We ran r²SCAN on Zr3PtRhPdAlIn2 (Pm) and found that its bulk modulus is 144 GPa.
We ran GGA-PBEsol on the Pt-Ni-Cu-Al compound Pt4NiCuAl9 (Cm, monoclinic) and found that its density of states within about 0.4 eV of the Fermi level is 0.467 states/eV per atom.
We ran WC on the (100) surface of VW (Cmmm) (7.7 Å film) and found that its work function is 3.1 eV.
We ran HSE on ordered K0.25Na1.75O (Imm2, orthorhombic) and found that its density is 2.089 g/cm³, its mean distance to the nearest neighbour is 2.300 Å, its lattice constant a is 7.315 Å, its lattice constant b is 7.399 Å, its lattice constant c is 7.754 Å and its mean distance from K to its 3 nearest neighbours is 2.547 Å.
We ran GGA-PBEsol on Sr2Pb2Sb2O (I4mm) and found that its volume is 28 Å³/atom.
We ran EAM (force field) on the (10-11) surface plane of Pd-Ag compound Pd7Ag2 (P-31m, trigonal) (film 10.6 angstroms in thickness) and found that its surface energy is 1.6 J/m2.
We ran r2SCAN+rVV10 on Nb_Co^{×} (site 4 of 4) in Mg-Nb-Co compound Mg3NbCo8 (P3m1, trigonal) (36 atoms per supercell) and found that its density of states within about 0.4 eV of the Fermi level is 0.789 states/eV per atom, its spin polarisation near the Fermi level is -48.32 %, its net spin moment of the cell is 34.2 μB and its largest spin moment on one atom is 1.836 μB.
When Hg_In in TiAl3-type Pd3In (1 of 8 replaced) is calculated with HSE, the density of states within about 0.4 eV of the Fermi level is 0.303 states/eV per atom.
We ran r²SCAN on In_Mn in manganese sulfide (MnS) (I-4m2, tetragonal) (1 of 16 replaced) and found that its lattice constant a is 3.953 Å, its lattice constant c is 5.552 Å, its mean distance from the doped site to its 4 nearest neighbours is 2.618 Å and its change in volume per atom is 1.888 %.
When the (1 0 0) surface plane of barium copper phosphide (BaCu2P2) (I4/mmm, tetragonal) (film 7.9 angstroms in thickness) is calculated with r²SCAN, the computed band gap is 0.0 eV.
When Ge_As in cesium strontium cadmium arsenide (Cs2SrCdAs2) (P-4m2, tetragonal) (1 of 16 replaced) is calculated with r²SCAN, the net spin moment of the cell is 1 μB and the largest spin moment on one atom is 0.487 μB.
When La_Ca in Ca-Rh-Al compound CaRhAl5 (P4/mmm, tetragonal) (1 of 4 replaced) is calculated with PET-OMAD-S (machine-learned potential), the substitution energy is -0.4 eV.